Calculated properties

gas-phase oxygen atom transfer (OAT) reaction of Co(CO)₂(NO) with N₂O forming CoO(CO)₂(NO) and N₂ / PW6B95-D3(BJ) on a saddle from the learned potential OrbMol-v2 (remark: not checked against measurements; DFT didn't confirm this saddle; spin-contaminated; a far lower saddle may exist) / transition-state energy without ZPE or thermal corrections vs. the free reactants (singlet route, step 1 of 2): 179.6 kJ mol⁻¹
gas-phase reaction of CoCl$_{2}$ with CH$_{3}$OH giving the oxidative-addition product CoH(CH$_{3}$O)Cl$_{2}$ / ωB97M-V on a saddle from the learned potential OrbMol-v2 (remark: not checked against measurements; DFT didn't confirm this saddle) / transition-state electronic energy relative to the separated reactants (quartet path): 243.1 kJ/mol